We ran HSE06 on r2SCAN geometries on an O atom (neighbours Ga at 1.85 Å (which has 4 O), Ga at 1.86 Å (4 O), Zn at 1.95 Å (3 O); 4.87 Å from the defect) at an O vacancy holding one H (charge 0; as H on metal; the missing O was bonded to 1 In and 3 Zn; nearest metals Zn at 1.8 Å, Zn at 1.9 Å, In at 2.1 Å, Zn at 2.3 Å and Zn at 3.4 Å) in amorphous InGaZnO4 of low density (4.75 g/cm³) (remark: a learned potential made the glass; this form is never the stable one in HSE06) and found that its integrated s spin density within the atom's PAW sphere is 0.008 electrons and its p component of the local spin magnetization in the PAW sphere is 0.044 electrons.